Calculated properties

We ran scalar-relativistic MP2 on a single gas-phase pair of neutral K and Cr atoms (zero of energy at infinitely separated atoms, lowest electronic state obtained) (remark: not checked against measurements) and found that its interaction energy (0.5 Å apart) is 909.5 eV, its interaction energy (0.6 Å apart) is 532.8 eV, its interaction energy (0.7 Å apart) is 304.7 eV, its interaction energy (0.8 Å apart) is 177.3 eV, its interaction energy (0.9 Å apart) is 112.1 eV and its interaction energy (1 Å apart) is 75.14 eV.
We ran ωB97X-D3(BJ) on the gas-phase ligand exchange Pt(acac)2 + BH3 → PtH(acac) + BH2OC(CH3)(CHC(CH3)(O)) (acac: acetylacetonate) and found that its Pt-O distance (reacting bond in the first reactant) is 1.99 Å, its Pt-O Mayer bond order (reacting bond in the first reactant) is 1.21, its Hirshfeld charge on the Pt in the first reactant is 0.34 e, its B-H distance (reacting bond in the second reactant) is 1.20 Å, its B-H Mayer bond order (reacting bond in the second reactant) is 0.98 and its Hirshfeld charge on the B in the second reactant is 0.18 e.
When the reaction Al(EtCp)I* → AlI* + (EtCp)* on Al/Co-terminated CoAl(110) is calculated with harmonic transition-state theory on r²SCAN+rVV10//rev-vdW-DF2 (remark: the same calculation in rev-vdW-DF2 missed its lab check on barriers; the energy of spin polarization is rev-vdW-DF2's; the slab's lower magnetic state isn't used), the log10 of the forward rate constant in s⁻¹ (200 °C) is 6.7, the log10 of the forward rate constant in s⁻¹ (300 °C) is 7.8, the log10 of the forward rate constant in s⁻¹ (400 °C) is 8.6 and the log10 of the backward rate constant in s⁻¹ (300 °C, per site at unit coverages) is 8.9.
When one CO2 molecule in glassy SiO₂ (diffusion bottleneck of a single cell, in an Si9O9 ring, centered 2.4 Å from the closest atom of the guest-free glass, closest contact d(C–O) = 2.53 Å) is calculated with PBE0-D3(BJ) on r²SCAN+rVV10 geometries (remark: not checked against measurements; a learned potential made the glass), the barrier to permeation (highest point of the easiest path through the glass, relative to the free gas) is -0.03 eV and the barrier to diffusion (highest point of the easiest path through the glass, relative to the lowest site) is 0.40 eV.
We ran r²SCAN-D4//ωB97X-D3(BJ) on the gas-phase protolysis WF6 + HN(CH3)2 → W(N(CH3)2)F5 + HF (remark: the same calculation in ωB97M-V missed its lab check on transition metals' reaction enthalpies) and found that its reaction enthalpy at 298 K is 22.3 kJ/mol.
We ran transition-state theory on r²SCAN+rVV10 on the reaction Hf(NO3)4 → HfN4O12* (with its ring open) at a full inhibitor layer of (dimethylamino)trimethylsilane (bound by SiMe3(NMe2) → SiC5H14N* + ½ H2; 1.9 per nm²) on bare ruthenium(0001) (lateral cell area 1.57 nm², under 10 Pa of gas) (remark: not checked against measurements; from a constrained structure, not a true saddle; other bonds change too; the adsorbed precursor is ionized, so this holds only at about one per cell; the inhibitors move aside, over an unknown barrier; the rate leaves out the wait in a deeper state, so may be far too fast; the top may be a constrained point on the way into the layer; with estimated vibrations) and found that its log10 of the net rate per site in s⁻¹, ignoring competing reactions (150 °C) is 4.1, its log10 of the net rate per site in s⁻¹, ignoring competing reactions (250 °C) is 4.0 and its log10 of the net rate per site in s⁻¹, ignoring competing reactions (350 °C) is 4.0.
We ran DFT-r2SCAN on an In atom (with a share of the trapped electrons; neighbours O at 2.09, 2.18, 2.24 and 2.26 Å; nearest metal Zn at 2.82 Å; 4.88 Å from the defect) at interstitial H (charge -1; as a hydroxyl; nearest metals Ga at 2.4 Å, Ga at 2.5 Å, Zn at 2.5 Å, Ga at 2.8 Å and In at 2.8 Å) in amorphous InGaZnO4 (cooled at 3 K/ps) (remark: a learned potential made the glass; the structure isn't a minimum in HSE06; metals trap two of the electrons, and in HSE06 such forms are almost never as stable as charge +1; includes a lasting rearrangement of the glass) and found that its gain of s electrons in the atom's sphere (relative to the same atom without the defect) is 0.07.
When the gas-phase dissociative ionization e⁻ + Al(allyl)Me2 → AlMe2⁺ + allyl + 2 e⁻ is calculated with PBE0-D3(BJ)//ωB97X-D3(BJ) (remark: not checked against measurements), the thermochemical threshold energy at 0 K is 8.99 eV.
When gaseous RhH(SiH3)Cl(PF3)2 is calculated with ωB97X-D3(BJ), the dipole moment is 3.08 D.
We ran scalar-relativistic r²SCAN on a single gas-phase pair of neutral Li and Be atoms (energetically lowest electronic state obtained) and found that its energy of the next electron configuration found above the lowest (1.8 Å apart) is 0.17 eV, its energy of the next electron configuration found above the lowest (2 Å apart) is 0.16 eV and its energy of the next electron configuration found above the lowest (2.2 Å apart) is 0.40 eV.
When the gas-phase dissociation Ta(NtBu)Cl3 → TaCl3 + NtBu is calculated with PBE0-D3(BJ)//ωB97X-D3(BJ) (remark: not checked against measurements; a ground state's spin is unsure), the bond dissociation energy at 0 K is 6.17 eV.
When the gas-phase dissociation C2HF3 → CHF=CF + F (parent molecule: trifluoroethylene) is calculated with ωB97M-V//ωB97X-D3(BJ) (remark: not checked against measurements), the bond dissociation energy at 0 K is 5.54 eV.
When an In atom (neighbours O at 2.12, 2.16, 2.16, 2.17, 2.24 and 2.29 Å; nearest metal Ga at 3.16 Å; 5.08 Å from the defect) at an O vacancy (charge +1; the missing O was bonded to 2 In and 2 Ga; nearest metals Ga at 1.7 Å, In at 2.0 Å, In at 2.4 Å, Ga at 2.5 Å and Ga at 3.4 Å) in indium gallium oxide (amorphous, 1 In per 2 Ga) is calculated with DFT-r2SCAN (remark: a learned potential made the glass; this form is never the stable one in HSE06), the net s spin on the atom (in its PAW sphere) is 0.003 electrons, the net p spin on the atom (in its PAW sphere) is 0.001 electrons and the net d spin on the atom (in its PAW sphere) is 0.001 electrons.
We ran r²SCAN + spin-orbit coupling + Boltzmann transport with a constant relaxation time on B2 IrGa (geometry optimized at the r²SCAN level) (remark: the same calculation in r2SCAN missed its lab check on Hall coefficients for a constant mean free path; the mean Hall coefficient's sign depends on the scattering that is assumed) and found that its ordinary weak-field Hall coefficient at 295 K (negative if electron-like) is 1.32 ×10⁻¹⁰ m³/C.
We ran optB88-vdW//rev-vdW-DF2 on cleavage of chlorine from surface-bound SiH₃Cl, with SiH₃ and Cl both staying adsorbed, on C54-TiSi₂(111) terminated by silicon (remark: the same calculation in rev-vdW-DF2 missed its lab check; a pose with a barely broken bond is lower) and found that its activation barrier from the adsorbed reactant is 0.37 eV.
We ran r²SCAN+rVV10 on a single molybdenum adatom on W(110) whose surface layer is a quarter Pd (remark: not checked against measurements; the added element's arrangement is assumed) and found that its hopping diffusion barrier in the easiest direction is 1.295 eV and its barrier for exchange with a surface atom is 1.050 eV.
When an O atom (of a hydroxyl; neighbours Ga at 1.90 Å (which has 3 O), Ga at 2.02 Å (5 O); H at 0.976 Å; 0.98 Å from the defect) at an O vacancy holding two H (charge +2; as one H on metal and a hydroxyl; the missing O was bonded to 2 Ga and 2 Zn; nearest metals Ga at 1.8 Å, Zn at 2.6 Å, Zn at 2.9 Å, Ga at 3.0 Å and Zn at 3.1 Å) in gallium zinc oxide (amorphous, 1 Ga per 1 Zn) is calculated with r²SCAN ΔSCF (remark: a learned potential made the glass; without the cell's charged background, about 0.2 eV higher per unit of positive charge), the core-level O 1s binding-energy shift (relative to its element's mean in the defect-free film) is 1.47 eV.
When the reaction O-H* + HfCl4 → O-HfCl3* + HCl (first ligand exchange) on AlN(10-10), with one OH on each top Al and one H on each top N (0.93 nm² cell) is calculated with transition-state theory on r²SCAN+rVV10 (remark: this method missed its lab check on barriers; a lower path may exist), the log10 of the rate constant of crossing the barrier in s⁻¹ (from the adsorbed state, 100 °C) is -3.8, the log10 of the rate constant of crossing the barrier in s⁻¹ (from the adsorbed state, 200 °C) is -0.3, the log10 of the rate constant of crossing the barrier in s⁻¹ (from the adsorbed state, 300 °C) is 1.9 and the log10 of the rate constant of crossing the barrier in s⁻¹ (from the adsorbed state, 400 °C) is 3.5.
When H⁺ elimination from SnHI⁺ in vacuum to yield SnI is calculated with ωB97M-V//ωB97X-D3(BJ) (remark: not checked against measurements), the dissociation energy at 0 K is 7.23 eV.
We ran r²SCAN-D4//ωB97X-D3(BJ) on the gas-phase electron-impact dissociative ionization HNCO + e⁻ → NH⁺ + CO + 2e⁻ (parent molecule: isocyanic acid) (remark: a ground state's spin is unsure) and found that its thermochemical threshold energy at 0 K is 17.69 eV.
We ran DD-RSH-CAM on a N interstitial in normal spinel magnesium aluminum oxide (remark: a lower state may be missing; the host's gap may be too wide; this method missed its lab check) and found that its transition level above valence band (-1/-3) is 7.34 eV and its transition level below conduction band (-1/-3) is 1.89 eV.
We ran DFT-PBEsol on randomly placed H atoms on N sites in TiN in Fm-3m (12.0 per 100 lattice sites, or 24% of the N sites) and found that its density of states at the Fermi level is 0.42 states/(eV atom).
We ran optB88-vdW//rev-vdW-DF2 on the reaction 1/2 RuSi(s) + SiH3N(CH3)2(g) → 1/4 Ru2Si3(s) + 1/4 Si3N4(s) + 1/2 H2(g) + 2 CH4(g) (remark: not checked against measurements) and found that its electronic reaction energy is -3.28 eV, its reaction free energy with each gas at 1 bar (200 °C) is -3.95 eV, its reaction free energy with each gas at 1 bar (300 °C) is -4.08 eV and its reaction free energy with each gas at 1 bar (400 °C) is -4.22 eV.
When the reaction Si-O + H2O → Si-OH + H-O of one molecule with one Si-O bond in borophosphosilicate glass (Si₂₈B₆P₄O₇₅, B:P:Si = 3:2:14) (mean from a sample of 3 typical bonds) is calculated with r²SCAN on r²SCAN+rVV10 geometries (remark: barely checked against measurements; the glass is a bond-switching model; probably about 0.2 eV too low, to judge by coupled cluster on molecules; at some sites a higher saddle may lie on the way), the transition-state energy (relative to the free gas and the empty glass) is 1.45 eV.